Q: What does r2SCAN+U give for the scandium molybdenum oxide ScMo2O6 [P2_1]?
A: The calculated energy gap is 0.92 eV.

Task: estimate the HSE result for the lithium manganese tin selenide Li4MnSn2Se7 [Cc].
Answer: calculated energy gap 2.49 eV

Q: What does HSE give for Tl5GaF8 [F-43m]?
A: The calculated energy gap is 4.65 eV.

Task: estimate the HSE result for CaWSbO6 [C2/c].
Answer: calculated energy gap 1.40 eV